Calculations on CuIrS2 [P2_1/m, monoclinic] with DFT (r2SCAN) yield a volume of 18 A^3/atom.